{"compound": "orthorhombic Bi₂TeO₆", "space_group": "Cmce, No. 64", "method": "r2SCAN meta-GGA", "first-order pressure coefficient of the electronic gap [meV/GPa]": 30.5, "calculated ∂E_g/∂(ln V) [eV]": -3.54, "calculated rate of change of the minimum vertical gap with the natural logarithm of volume [eV]": -3.81, "bulk modulus [GPa]": 116}
{"compound": "monoclinic Ta₃Fe", "space_group": "P2₁/m, No. 11", "method": "r2SCAN meta-GGA", "formation energy [eV/atom]": 0.06}
{"compound": "orthorhombic Fe₇Al₃H₂", "space_group": "Cmmm, No. 65", "method": "r2SCAN meta-GGA", "product of resistivity and electron mean free path along the least favourable axis [×10⁻¹⁶ Ω m²]": 15.8, "transport spin polarisation [%]": 71}
{"compound": "monoclinic K₂Ag₂ThS₄", "space_group": "C2/m, No. 12", "method": "HSE06 hybrid DFT", "calculated bandgap [eV]": 2.34}
{"compound": "monoclinic RaFeF₆", "space_group": "C2/m, No. 12", "method": "r2SCAN+U", "distance between the nearest iron and fluorine atoms [Å]": 1.76, "distance between the nearest radium and fluorine atoms [Å]": 2.82}
{"compound": "monoclinic MnAu₄Al", "space_group": "C2/m, No. 12", "method": "r2SCAN meta-GGA", "elastic shear modulus [GPa]": 31.1, "tensile modulus [GPa]": 86.7, "Poisson's ratio": 0.40, "density [g/cm^3]": 14.5, "bulk modulus [GPa]": 137, "universal elastic anisotropy (A_U)": 4.9}
{"compound": "CuNi(CN)4", "space_group": "Cmcm", "method": "r2SCAN+rVV10", "cell volume per atom [Å3/atom]": 14.5}
{"compound": "orthorhombic La₃Cu₂Sn₃", "space_group": "Cmcm, No. 63", "method": "r2SCAN meta-GGA", "Sn 5s PDOS per atom integrated over occupied states": 1.4, "occupied Sn 5s band center relative to the Fermi level [eV]": -7.37, "Sn 5p PDOS per atom integrated over occupied states": 3.0, "occupied Sn 5p band center relative to the Fermi level [eV]": -2.13}